First-principles data

Compound & Symmetry & Case & Theory & Remark & Result \\
\hline
Hf(OH)$_{3}$⁺ + OH⁻ channel in the electron-impact ion-pair dissociation of gas-phase Hf(OH)$_{4}$ & - & - & CCSD(T)//ωB97X-D3(BJ) & not checked against measurements & E$_{th}$ (thermochemical, 0 K) 10.32 eV \\
gas-phase reaction Sb(SiH3)3 → Sb(SiH3)2 + SiH3 & - & - & a collision-limit estimate on ωB97M-V//PBE0-D3(BJ) & not checked against measurements & upper limit of log10 k∞ (k∞ in s⁻¹) at 200 °C -9.0; upper limit of log10 k∞ (k∞ in s⁻¹) at 300 °C -4.2; upper limit of log10 k∞ (k∞ in s⁻¹) at 400 °C -0.8 \\
the reaction dmap* + H2O* → Hdmap* + OH* on Ni(111) & - & Hdmap: 1-dimethylamino-2-propanol, dmap: 1-dimethylamino-2-propoxide & RPBE//rev-vdW-DF2 & not checked against measurements & reaction energy with each species adsorbed separately 0.26 eV \\
gas-phase silylation Ir(C2H4)2Cp + SiH4 → Ir(C2H4)2(SiH3) + CpH & - & - & PBE0-D3(BJ)//ωB97X-D3(BJ) & not checked against measurements & ΔH$_{TS}$ (298 K, singlet, step 1 of 2, vs. separated reactants) 96.9 kJ/mol \\
Cr adatom defect in free-standing monolayer h-BN & - & - & DFT-HSE06 & such sites, shapes and spins missed their lab check & spin magnetic moment per supercell, charge state -1 5 μB; d$_{min}$(Cr–B) in charge state -1 4.16 Å; Bader charge of Cr for the defect in charge state -1 -0.71 e \\
WSi$_{2}$ & I4/mmm, no. 139 & freestanding 0.45-nm-thick (110)-oriented thin film, 2-monolayer film, J ∥ [1$\bar{1}$$\bar{1}$], 300 K & DFT-r2SCAN & not checked against measurements & Sharvin conductance per unit width with E$_{F}$ shifted by -0.2 eV 4.73 G₀/nm; Sharvin conductance per unit width with E$_{F}$ shifted by -0.1 eV 4.75 G₀/nm; Sharvin conductance per unit width with E$_{F}$ shifted by +0.1 eV 4.99 G₀/nm; Sharvin conductance per unit width with E$_{F}$ shifted by +0.2 eV 4.74 G₀/nm \\
atomic C adsorbed on Ir(111) precovered with 3.9 CH per nm² & - & 1.03 nm² cell & rev-vdW-DF2 & - & adsorbate net charge from Bader charge analysis -0.46 e; adsorption-induced work function shift Δφ 0.04 eV; highest-frequency harmonic mode of the adsorbate 607 cm⁻¹ \\
hydroxylated monoclinic HfO$_{2}$($\bar{1}$11) with terminal and bridging OH densities of 2.3 and 2.3 nm⁻² respectively & - & gain peak (mostly the O-H stretch of OH bonded to two Hf) in the infrared difference spectrum (after less before, reacting groups only, field normal to the surface, 20 cm-1 line width) of the step OH* + EtSH → SEt* + H2O, slab model with a cell area of 1.3 nm² & r²SCAN+rVV10 & not checked against measurements; the product may have lower forms & height-matched single-line IR intensity gained per simulation cell 11 km/mol \\
pristine Mo(110) & - & ordered monolayer of the phosphonic acid C10H6F17O3P (R-PO(OH)2 → RPO3H* + ½ H2, R = 1H,1H,2H,2H-perfluorodecyl), surface density 2.86 molecules per nm², 1 in each cell & rev-vdW-DF2 & - & gauche defect count of the molecular tails 0 per cell; average number of bonds formed with the substrate 4 per molecule; average O(molecule)–Mo(surface) bond distance 2.30 Å \\
an O vacancy near the interface of amorphous HfO2 on amorphous In3GaZn2O8 & - & 5.1 Å into the amorphous HfO2 from interface 1, total charge +2, reaction: H in the O vacancy + H on a nearby anion → the vacancy + H2 & DFT-HSE06 & one path at one site in one model; the reactants have a lower arrangement; not checked against measurements & E$_{a}$,fwd 0.56 eV; reaction energy 0.02 eV \\
H-covered Si$_{0.5}$Ge$_{0.5}$(100)-(2×1) in which both atoms of every dimer carry one H each & - & reaction Si-H* + Ru(tmm)(CO)3 → Si-Ru(CO)3(tmm·H)* (Ru(tmm)(CO)3 = tricarbonyl(trimethylenemethane)ruthenium), 1.22 nm² supercell, gas pressure 10 Pa & transition-state theory on ωB97M-V//r²SCAN+rVV10 & r2SCAN+rVV10 missed its lab check on sticking probabilities; from a constrained structure, not a true saddle; one random arrangement of the alloy; with estimated vibrations & log10 of the net rate per site in s⁻¹ at 150 °C, ignoring competing reactions -20.3; log10 of the net rate per site in s⁻¹ at 250 °C, ignoring competing reactions -16.6; log10 of the net rate per site in s⁻¹ at 350 °C, ignoring competing reactions -14.0; log10 of the net rate per site in s⁻¹ at 450 °C, ignoring competing reactions -12.1 \\
elementary step *CH$_{2}$CCHC(CH$_{2}$)O → *CH$_{2}$C(O)CHCCH + *H over Sc/Si-terminated ScSi(010) (lattice parameters ordered c < a < b) & - & - & harmonic transition-state theory on r²SCAN+rVV10//rev-vdW-DF2 & the same calculation in rev-vdW-DF2 missed its lab check on barriers & log10 of the forward rate constant in s⁻¹ at 200 °C 1.1; log10 of the forward rate constant in s⁻¹ at 300 °C 3.1; log10 of the forward rate constant in s⁻¹ at 400 °C 4.5; log10 of the reverse reaction rate per site in s⁻¹ at unit coverages and 300 °C 3.0 \\